Computed values

crystal & system & functional & remark & result & measured \\
\hline
InGaAs$_2$–a-La$_{0.7}$Sc$_{0.3}$O$_{1.5}$ interface & - & r²SCAN with hybrid band edges & a learned potential made the glass; this method failed its lab check & conduction band offset (CBO, the insulator relative to the semiconductor) 2.641 eV; valence band offset (VBO, hole barrier) 2.011 eV & - \\
crystalline W$_3$ZrN$_4$/a-HfO$_2$ gate stack & - & r²SCAN with HSE06 band edges & a learned potential made the glass; doubtful & Schottky barrier Φ$_p$ 3.415 eV & - \\
Sc impurity at the Ni site of the NiSi(010)/Si(001) heterointerface & incorporated dose: 1.69x10^14 at/cm2 & HSE06 & another sort of site lies lower; a lone dopant may differ; an idealized interface; the same calculation in r2SCAN failed its lab check & electron barrier height 0.50 eV; hole Schottky barrier height 0.65 eV & - \\
film of cubic HfO$_2$(111) (distorted by relaxation) on cubic TaN(100) & - & r²SCAN+rVV10 & this method missed its lab check & film ε$_∞$,zz (z along the surface normal) 4.86 & - \\
film of HfN(100) on V$_3$Sb(100) & - & r²SCAN+rVV10 & - & work of separation (WoS) 3.10 J m⁻²; closest atomic contact across the interface 2.11 Å; CPD -0.94 eV & - \\
film of AgAlS$_2$(110) on Si(110), fit 2 & - & r²SCAN+rVV10 & this method missed its lab check & valence band step from the substrate to the film -1.36 eV; conduction band step from the substrate to the film 0.42 eV & - \\
film of TiSi$_2$(111) [Fddd] on TiO$_2$(100) [P4$_2$/mnm] & - & r²SCAN+rVV10 & - & closest atomic contact across the interface 1.63 Å; interfacial dipole energy -0.85 eV & - \\
R-3c GaF3(01-12) on P41212 TeO2(100) & - & r²SCAN+rVV10 & - & work of separation (WoS) 0.17 J m⁻²; closest atomic contact across the interface 2.73 Å; interfacial dipole energy 0.03 eV & - \\
Ni$_2$In$_3$(0001)/trigonal Si$_3$N$_4$(10$\bar{1}$0) interface & - & r²SCAN+rVV10 with HSE06 band edges & this method failed a lab check: a barrier's change between two metals on one substrate & Schottky barrier Φ$_n$ 3.90 eV; Schottky barrier Φ$_p$ 2.24 eV & - \\
Os(0001) coating on Al$_2$O$_3$(01$\bar{1}$2) (corundum type) & - & r²SCAN+rVV10 & - & interfacial distance 2.12 Å & - \\
interface between Ti$_3$Pt$_5$ and SiGe(110) & - & r²SCAN with HSE06 band edges & this method failed its lab check & Schottky barrier Φ$_n$ 0.78 eV; Schottky barrier Φ$_p$ 0.25 eV & - \\
crystalline WN/a-HfO$_2$ gate stack, with 4.5 interfacial O atoms per nm² & - & r2SCAN & a learned potential made the glass & vacuum work function of the separated metal slab 5.927 eV & - \\
AlAs$_{0.75}$P$_{0.25}$/Al$_{0.5}$Ga$_{0.5}$As$_{0.5}$P$_{0.5}$ heterostructure on a (001) GaP substrate & - & HSE06 with spin–orbit coupling & - & conduction band step from the first layer to the second layer 0.265 eV; valence band step from the second layer to the first layer -0.127 eV; calculated band gap E$_g$ of the first layer 1.705 eV; calculated band gap E$_g$ of the second layer 1.843 eV & - \\
film of TmMg(100) on Nd$_2$O$_2$Te(102) & - & r²SCAN+rVV10 & this method failed a lab check: work of separation & work of separation (WoS) 1.49 J m⁻² & - \\
film of FePt(100) on hexagonal BN(0001) & - & r²SCAN+rVV10 & - & closest atomic contact across the interface 2.54 Å; interfacial dipole energy 1.58 eV & - \\
film of Sr$_2$Si(010) on BaMg$_2$Bi$_2$(0001) & - & r²SCAN+rVV10 & - & work of separation (WoS) 1.13 J m⁻²; closest atomic contact across the interface 2.57 Å; interfacial dipole energy -0.46 eV & - \\
ErAs on Ge(111) & - & r²SCAN with HSE06 band edges & this method failed its lab check; 4f levels left out & Schottky barrier Φ$_n$ 0.02 eV; Schottky barrier Φ$_p$ 0.64 eV & - \\
film of HfW$_2$(111) on Ti$_2$AlN(0001) & - & r²SCAN+rVV10 & - & work of separation (WoS) 6.33 J m⁻²; closest atomic contact across the interface 2.79 Å; CPD 0.45 eV & - \\
TiN(100)/ScNiSb(100) interface & - & r²SCAN+rVV10 with HSE06 band edges & this method failed a lab check: a barrier's change between two metals on one substrate & Schottky barrier Φ$_n$ 0.14 eV; Schottky barrier Φ$_p$ 0.22 eV & - \\
Sb substituting for Si at the MoSi$_2$(110)/Si(111) interface & incorporated dose: 1.95x10^14 at/cm2 & HSE06 & an idealized interface; the same calculation in r2SCAN failed its lab check & dopant-induced shift of the electron Schottky barrier -0.25 eV & - \\
crystalline WAlC$_2$/a-HfO$_2$ gate stack, with 4.5 interfacial O atoms per nm² & - & r2SCAN & a learned potential made the glass; this method failed its lab check & EWF 4.006 eV & - \\
Rh(111) coating on andalusite-structured Al$_2$SiO$_5$(101) & - & r²SCAN+rVV10 & - & interfacial distance 1.90 Å & - \\
film of Ba$_2$MgWO$_6$(100) on SrTiN$_2$(001) & - & r²SCAN+rVV10 with HSE06 band edges & - & valence band step from the substrate to the film -1.74 eV; conduction band step from the substrate to the film 0.64 eV & - \\
Ag(111) coating on B-type pentoxide-structured Ta$_2$O$_5$(110) & - & r²SCAN+rVV10 with HSE06 band edges & - & Schottky barrier Φ$_n$ 1.98 eV & - \\
film of Sr$_2$Sn(001) on HfSe$_2$(0001) & - & r²SCAN+rVV10 with HSE06 band edges & - & valence band step from the substrate to the film 0.79 eV; conduction band step from the substrate to the film 0.31 eV & - \\
interface between W and GaN(000$\bar{1}$) & - & r²SCAN with HSE06 band edges & this method failed its lab check & Schottky barrier Φ$_n$ 1.64 eV; Schottky barrier Φ$_p$ 1.51 eV & W on GaN: Schottky barrier for electrons 0.8 eV \\
interface between LaPd$_5$ and ZnO(10$\bar{1}$0) & - & r²SCAN with HSE06 band edges & this method failed its lab check & Schottky barrier Φ$_n$ -0.09 eV; Schottky barrier Φ$_p$ 2.59 eV & - \\
interface between TiSi and In$_2$AsP(110) & - & r²SCAN with HSE06 band edges & this method failed a lab check: a barrier's change between two contacts on one III–V crystal; this method failed a lab check: a barrier's change between two nitrides or other such compounds on Si or Ge & Schottky barrier Φ$_n$ -0.07 eV; Schottky barrier Φ$_p$ 0.82 eV & - \\
Ni2Si on GaN(0001) & - & r²SCAN with HSE06 band edges & this method failed its lab check & Schottky barrier Φ$_n$ 1.07 eV; Schottky barrier Φ$_p$ 2.08 eV & - \\
interface between YRh$_2$ and AlN(0001) & - & r²SCAN with HSE06 band edges & this method failed its lab check & Schottky barrier Φ$_n$ 2.97 eV; Schottky barrier Φ$_p$ 2.64 eV & - \\
Pm-3m NbO(100) on Fd-3m Si(100) & - & r²SCAN+rVV10 & this method failed a lab check: work of separation & work of separation (WoS) 3.16 J m⁻² & - \\
film of BiOF(001) on CuBr(100) & - & r²SCAN+rVV10 & - & work of separation (WoS) 0.30 J m⁻²; closest atomic contact across the interface 2.29 Å; interfacial dipole energy -0.26 eV & - \\